DFT results

compound  system  functional  remark  result
the transition state of the gas-phase ligand exchange SiH2Cl2 + SiH2Cl2 → SiHCl3 + SiH3Cl  singlet path  ωB97X-D3(BJ)  -  imaginary frequency magnitude 153 1/cm; silicon–silicon distance for the additional bond joining the two reactants 2.87 Å; Mayer bond index of the additional Si–Si bond between the reactant fragments 0.20; Hirshfeld partial charge summed over the first reactant's atoms 0.05 e
antiparallel bilayer of WS2 with its upper layer shifted 5/6 of the cell's long diagonal from AbA AcA stacking  sites lettered from the bottom, anions in capitals, AbA BaB is at 1/3  r2SCAN+rVV10  not checked against measurements  total energy relative to the AbA BaB configuration 46.03 meV per unit cell; spacing of the atomic planes bounding the van der Waals gap 3.481 Å
uncovered (111) face of rhodium  O atom (bonded to C and Al, and to Rh of the surface) of intact adsorbed AlMe2(OiPr), coverage = 1.01/nm2  r2SCAN on r2SCAN+rVV10 geometries  partly dissociated, with a bond stretched by over 18%; at best metastable, as a reacted form is lower  ground-state partial charge on O from Bader analysis -1.30 e; Bader charge on core-ionised O, counting the hole's positive charge -0.80 e; Bader electron gain ΔN of the adsorbate in response to core ionization (overestimates the transferred charge) 0.50
δ-ZnCl2 (100) slab  top Zn atom (originally bonded to 4 Cl) carrying 1 py (py = pyridine), lateral cell area of 1.82 nm²  r2SCAN+rVV10  -  QTAIM charge of the Zn atom 1.23 e; total net charge on the ligands (Bader) 0.13 e; outward displacement of the Zn atom 0.58 Å; shortest zinc–surface bond length 2.36 Å; number of remaining Zn–surface bonds 4